| Formula | Case | Functional | Remark | Result |
|---|---|---|---|---|
| the reaction chain-C6* → 2 CCC* on Ru(10-15) | chain-C6: a chain of bare carbon atoms | harmonic transition-state theory on rev-vdW-DF2 | this method missed its lab check on barriers | log10(kf/s⁻¹) at 200 °C 2.4; log10(kf/s⁻¹) at 300 °C 4.3; log10(kf/s⁻¹) at 400 °C 5.6; log10 of the site-normalized backward rate constant in s⁻¹ at unit coverages, 300 °C 3.7 |
| COH(ads) → OH(ads) + C(ads) on Mo(321) | - | harmonic transition-state theory on rev-vdW-DF2 | this method missed its lab check on barriers | log10(kf/s⁻¹) at 200 °C 10.2; log10(kf/s⁻¹) at 300 °C 10.7; log10(kf/s⁻¹) at 400 °C 11.1; log10 of the site-normalized backward rate constant in s⁻¹ at unit coverages, 300 °C -5.1 |
| reaction CN* → C* + N* on Si-terminated TiSi(210) (axes b < c < a) | - | optB88-vdW//rev-vdW-DF2 | not checked against measurements; the surface itself rearranges | ΔE of reaction with adsorbates at infinite separation -0.26 eV |
| low-density a-InGaZnO4 (ρ = 5.53 g/cm³) | O atom (bonded to 1 In and 2 Zn; 3.51 Å from the defect) at an O vacancy (charge +2; the missing O was bonded to 1 Ga and 3 Zn; nearest metals Ga at 2.3 Å, Zn at 2.6 Å, Zn at 3.1 Å, Zn at 3.5 Å and Ga at 3.6 Å) | HSE06 on r2SCAN geometries | such values missed their lab check; a learned potential made the glass | C_Q(¹⁷O) 3.78 MHz |
| wurtzite AlN doped with Mg on 18.8% of cation sites and charge-compensated by vacancies on 6.25% of the N sites | stress-free, one quasi-random Al39Mg9N45 cell, single domain | r²SCAN | not checked against measurements | elastic constant C11 310 GPa; elastic constant C12 120 GPa; elastic constant C13 100 GPa; elastic constant C33 246 GPa; elastic constant C44 95 GPa |
| elementary step CHCHCCHC* → CHCCCHC* + H* over the silicon-terminated (021) facet of C49-phase TiSi2 (axis convention a < c < b) | - | harmonic transition-state theory on optB88-vdW//rev-vdW-DF2 | the same calculation in rev-vdW-DF2 missed its lab check on barriers; the saddle has no imaginary mode on a rigid slab | log10(kf/s⁻¹) at 200 °C -5.1; log10(kf/s⁻¹) at 300 °C -1.8; log10(kf/s⁻¹) at 400 °C 0.6 |
| the gas-phase reaction Al(CH3CH(CH3)O)(C2H5)2 → Al(C2H5)2(CH3) + CH3CHO | - | CCSD(T)//PBE0-D3(BJ) | the same calculation in ωB97M-V missed its lab check on main-group barriers; the saddle lies below the separated products | one-step enthalpy of activation, 298 K 163.7 kJ/mol |
| Al substituting for Hf paired with an O vacancy at the 180° domain wall on (010) in polar orthorhombic (Pca2₁) Hf0.5Zr0.5O2 | with the tetragonal pattern kept and the polar layers in register, cations ordered in planes that alternate along c, charge +1, defect at (0, 0, 0) and (-0.25, -0.25, 0.25) of the non-polar parent's cell, 3-fold O site, one defect per 53 Å² of wall | r2SCAN on r2SCAN+rVV10 geometries | not checked against measurements; the wall slides freely from some places; uncorrected for its images' field, which can attract the wall | binding energy of the defect to the domain wall, positive for attraction 1.083 eV |
| monoclinic HfO2 (P21/c) with uncompensated O vacancies on 3.12% of O sites | clamped to the polar phase's (111) plane at +2% biaxial strain, in its own lowest orientation, Hf32O62 cell | r2SCAN+rVV10 | - | mass density ρ 10.540 g cm⁻³; effective frequency of the polar lattice vibrations 344 1/cm |
| wurtzite-phase AlN | (0001) film at -2% biaxial strain, single domain | LDA | not checked against measurements | out-of-plane d33,f of a substrate-clamped film 3.00 pm/V |
| a single Ru adatom on Cu(110) under 3% of biaxial tension | - | transition-state theory on RPBE with r2SCAN+rVV10's prefactor | not checked against measurements; the adatom is metastable, as it's lower once it enters or rearranges the surface; the prefactor is assumed, and may be tenfold off | Γex per path for adatom exchange with a surface atom at 25 °C 7.2e+06 s⁻¹; Γex per path for adatom exchange with a surface atom at 100 °C 9.3e+07 s⁻¹; Γex per path for adatom exchange with a surface atom at 250 °C 1.7e+09 s⁻¹; Γex per path for adatom exchange with a surface atom at 400 °C 8.6e+09 s⁻¹ |
| surface-bound HfCl on (210)-oriented HfSi (silicon termination, axial lengths b < c < a) | - | rev-vdW-DF2 | this method missed its lab check | formation energy referenced to solid Hf and gas-phase HCl and H2 -1.27 eV |
| a-InGaZnO (In:Ga:Zn = 1:3:2) | Ga atom (neighbours O at 1.82, 1.85, 1.94 and 1.94 Å; nearest metal Zn at 2.94 Å; 7.2 Å from the defect) at an O vacancy (charge +1; the missing O was bonded to 2 Ga and 1 Zn; nearest metals Zn at 2.0 Å, Ga at 2.3 Å, Ga at 2.4 Å, Ga at 3.0 Å and In at 3.4 Å) | LAK on r2SCAN geometries | a learned potential made the glass; this form is never the stable one in HSE06 | atomic s spin population ρs in the PAW sphere 0.002 electrons; p spin population ρp inside the atom's PAW sphere 0.002 electrons; nd↑ − nd↓ in the atom's PAW sphere 0.001 electrons |
| homogeneous gas reaction in which TiBr4 and Al(CH3)2Cl swap ligands to yield TiBr3Cl and Al(CH3)2Br | - | collision-limit rate theory on r2SCAN-D4//ωB97X-D3(BJ) | not checked against measurements; no saddle was found, and the real rate may be far lower | upper bound on log10(k∞/cm³ molecule⁻¹ s⁻¹) at 100 °C -9.7; upper bound on log10(k∞/cm³ molecule⁻¹ s⁻¹) at 200 °C -9.7; upper bound on log10(k∞/cm³ molecule⁻¹ s⁻¹) at 300 °C -9.6; upper bound on log10(k∞/cm³ molecule⁻¹ s⁻¹) at 400 °C -9.6 |
| α-AlF3(01-12) with one extra AlF3 formula unit | reaction Al* + F* + Hhfac(g) → Al(hfac)* + HF(g) at the added Al atom (originally bonded to 5 F), 1.92 nm² cell | RPBE//r2SCAN+rVV10 | not checked against measurements; a state may be metastable | ΔE of ligand uptake 0.69 eV |
| OH-terminated amorphous HfO2 (6.7 OH nm⁻²) | (cyclopentadienyl)tris(dimethylamido)hafnium adsorbed on a full inhibitor layer of bis(dimethylamino)dimethylsilane (bound by SiMe2(NMe2)2 + H* → SiC4H12N* + C2H7N; 1.7 per nm²), 1.19 nm² cell, gas at 10 Pa | transition-state theory on optB88-vdW//r2SCAN+rVV10 | not checked against measurements; one patch of a glass that a learned potential made; with estimated vibrations | common logarithm of the fraction of sites occupied by the intact molecule at equilibrium at 250 °C, disregarding reactions -6.4 |